crystal & space group & functional & formation energy [eV per atom] \\
\hline
Fe₃B₂ & P4/mbm & DFT-PBEsol & -0.35 \\